Computed values

Hf2AlN MAX phase (P63/mmc) / a search for surface states (r2SCAN, from the crystal's gap and with no slab) (remark: with no slab calculated) / calculated semilocal surface band gap 0.00 eV
MgGeAs2 (I-42d) / a search for surface states (r2SCAN) (remark: may differ on a face or cut of like energy) / calculated semilocal surface band gap 0.88 eV
Al2Cu2TeSe3 (C2) / a search for surface states (r2SCAN) (remark: may differ on a face or cut of like energy) / calculated semilocal surface band gap 1.38 eV
SnZnCuAgTe4 (I-4) / a search for surface states (r2SCAN+rVV10) (remark: may differ on a face or cut of like energy; a narrow gap among heavy atoms, without spin-orbit coupling) / calculated semilocal surface band gap 0.00 eV
zinc-blende MgSe (F-43m) / a search for surface states (r2SCAN) / calculated semilocal surface band gap 3.23 eV
chalcopyrite CuBS2 / a search for surface states (r2SCAN) / calculated semilocal surface band gap 1.56 eV
ordered Ga0.75Al0.25N (Cm) / a search for surface states (r2SCAN) (remark: may differ on a face or cut of like energy) / calculated semilocal surface band gap 2.30 eV
rhombohedral AlBiO3 / a search for surface states (r2SCAN) (remark: a learned potential puts a cut that couldn't be used 0.26 J/m² lower) / calculated semilocal surface band gap 3.11 eV